DFT results

PET-OMAD-S (machine-learned potential) gives tetragonal Nb2S5 (space group I4/mmm) a Hill-averaged shear modulus GH of 17.87 GPa, a VRH Young's modulus of 48.58 GPa, an elastic stiffness c11 of 103.2 GPa, an elastic stiffness c12 of 73.58 GPa, an elastic stiffness c13 of 44.74 GPa and an elastic stiffness c33 of 50.73 GPa.
DFT-PBEsol predicts that HfZrO4 (space group Pmmn) (-0.75% biaxial strain in the (001) plane) (remark: doubtful) has a reciprocal of the direction-averaged inverse hole effective mass of 1.204 m_0.
PET-MAD-S 1.6 (machine-learned potential) predicts that TaNb3C4 (space group Pmm2) has a cell volume per atom of 11.6 Å³/atom.
DFT-PBEsol predicts that tetragonal Al2NiRu (space group P4/mmm) (+1.6% biaxial strain in the (001) plane, other dimensions held) has a N(E) within ~0.2 eV of EF of 0.352 states/eV per atom, a mean magnitude of the group velocity on the Fermi surface of 5.261 10⁵ m/s, an energy relative to the unstrained structure of 8.496 meV per atom and an average in-plane stress (σxx + σyy)/2 (tensile > 0) of 6.503 GPa.